Computed values

formula  space group  method  V/N [Å3/atom]
Zn2GaO3(NO3)  #36  r²SCAN+rVV10  11.6
LiZn3TaN4  #12  r2SCAN  11.6